r2SCAN+SOC gives Sr substituting for K in KSnF3 (P21/m) (1 in 6) a substitution energy of -0.99 eV.
HISS+SOC predicts that the (100) face of CaPtH4 (#71) (t_film = 7.7 Å) has an ionization energy of 6.23 eV.
PBEsol predicts that the (010) face of Zn5S2SeTe2 (#8) (t_film = 4.0 Å) has an electron affinity χ of 3.11 eV.
r²SCAN gives a neutral Ir vacancy defect (site 1 of 2) in Y5Ir4Pd (#123) (40 atoms/cell) an average DOS within approximately ±0.4 eV of the Fermi level of 0.502 states/eV per atom.